Simulation summary

Ru(0001)-(2×2) with 0.25 ML of O in hcp sites, surface Ru atom (bonded to 9 Ru, and to N of the adsorbate; 0.9 Å below the adsorbate-free surface's top heavy atom) beside intact adsorbed NO, 0.99 nm⁻² coverage by PBEsol ΔSCF on r²SCAN+rVV10 geometries -> core-level Ru 3d5/2 binding energy (from the Fermi level, calibrated to one measured line) 280.33 eV, core-level Ru 3d5/2 binding-energy shift (relative to the substrate's own line) 0.34 eV